{"formula": "Al(NMe2)3 adsorbed on bare Mo(110)", "case": "molecular adsorption, coverage 0.89 nm⁻²", "xc": "rev-vdW-DF2", "shortest Al_ads–Mo_surf bond distance [angstrom]": 2.66}